Simulation summary

We ran DFT-LDA on LiMoOsAl (space group F4̄3m) (+1.2% equibiaxial strain in (001)) and found that its density of states within about 0.2 eV of the Fermi level is 0.131 states/eV per atom, its energy relative to the unstrained cell is 3.255 meV/atom and its mean in-plane stress, positive in tension is 3.258 GPa.
We ran WC on Rh₂PdAl (space group P4/mmm) and found that its density of states within about 0.2 eV of the Fermi level is 0.776 states/eV per atom and its mean Fermi velocity is 4.261 10⁵ m/s.
We ran LAK on Sn₅Si₂C (space group P3m1) and found that its density of states within about 0.2 eV of the Fermi level is 0.140 states/eV per atom.
We ran r2SCAN-L on MgLaIrGe2 (space group I-4m2) and found that its density of states within about 0.2 eV of the Fermi level is 0.450 states/eV per atom.
We ran r2SCAN+SOC on TaVSn (space group Imma) (on the lattice of TaVGa) and found that its density of states within about 0.2 eV of the Fermi level is 0.631 states/eV per atom.
When LaLiAuAg (space group R3m) is calculated with r2SCAN meta-GGA, the density of states within about 0.2 eV of the Fermi level is 0.790 states/eV per atom, the mean Fermi velocity is 2.929 10⁵ m/s, the Drude plasma energy (mean over directions) is 3.142 eV, the Drude plasma energy (in the basal plane) is 3.320 eV, the Drude plasma energy (along c) is 2.751 eV and the resistivity times mean free path, ρλ (mean over directions) is 17.33 10⁻¹⁶ Ω m².
When CuNi₃In₄ (space group Im3̄m) is calculated with HSE06 hybrid DFT, the density of states within about 0.2 eV of the Fermi level is 0.222 states/eV per atom.
When ordered In₀.₅Ga₀.₅Se (space group R3̄m) is calculated with r2SCAN meta-GGA, the density of states within about 0.2 eV of the Fermi level is 0.201 states/eV per atom and the mean Fermi velocity is 5.728 10⁵ m/s.
When YSc₂In₃ (space group P4/mmm) is calculated with DFT (PBEsol), the density of states within about 0.2 eV of the Fermi level is 0.571 states/eV per atom, the shear modulus (Hill average) is 24.07 GPa, the Young's modulus (Hill average) is 64.75 GPa, the elastic constant C11 is 75.19 GPa, the elastic constant C12 is 68.47 GPa and the elastic constant C13 is 64.16 GPa.
When Y₃NiLi₂Al₃ (space group P6̄2m) (using the Y₃NiZn₂Al₃ cell parameters) is calculated with vdW-DF-cx, the density of states within about 0.2 eV of the Fermi level is 0.941 states/eV per atom.
We ran SG4 on Ag₂PS₃ (silver hexathiohypodiphosphate) (space group Imm2) and found that its density of states within about 0.2 eV of the Fermi level is 0.259 states/eV per atom.
We ran DFT (PBEsol) on Ag₄Pt₂GaGe (space group P6̄m2) (using the Mg₄Pt₂GaGe cell parameters) and found that its density of states within about 0.2 eV of the Fermi level is 0.429 states/eV per atom.